| Compound | Case | Theory | Remark | log10(k_1/s⁻¹), forward step, T = 200 °C | log10(k_1/s⁻¹), forward step, T = 300 °C | log10(k_1/s⁻¹), forward step, T = 400 °C | log10 of the reverse rate constant in s⁻¹ at 300 °C, per site at unit coverages |
|---|---|---|---|---|---|---|---|
| dissociation of adsorbed HCOOH into adsorbed CHOH and O on CO-precovered Ru(10-15) (8.9 CO per nm²) | periodic surface cell of 1.35 square nanometres | harmonic transition-state theory on optB88-vdW//rev-vdW-DF2 | the same calculation in rev-vdW-DF2 missed its lab check on clean surfaces' barriers; the layer rearranges into a higher form than its reference, and a lower one may exist; the barrier may be too high, as the path starts above the reactants' lowest state; the search may have missed a lower arrangement of the layer | -2.4 | 0.2 | 2.0 | 3.8 |